Simulation summary

pyrite-type magnesium ditelluride(210) surface, terminated by a half layer of Mg over Te
functional: r2SCAN+rVV10
calculated surface electronic gap: 1.21 eV

ScBa₂O₄(001) surface in I4/mmm, terminated by O over Ba
functional: DFT (r2SCAN)
vacuum work function: 4.06 eV

pyrochlore bismuth platinate, Cl-for-O substitution (Cl_{O}), Wyckoff site 48f, x = 0.42, y = 0.12, z = 0.12
functional: r2SCAN with HSE06 band edges
remark: further charges may be stable
emission linewidth at room temperature for hole capture by the 0 charge state: 0.35 eV

In₂Mg₅Sc(100) surface in Amm2, terminated by Mg₃In over ScMg₂In
functional: DFT (r2SCAN)
vacuum work function: 3.69 eV